Simulation summary

With GGA-PBEsol, we obtain for ordered Mo0.25W0.75C (Cm) a mean distance from W to its 5 nearest neighbours of 2.130 Å and a mean distance from Mo to its 5 nearest neighbours of 2.138 Å.

Calculations on W2SeSO8 (Cm) with r²SCAN yield a mean distance from W to its 5 nearest neighbours of 2.007 Å.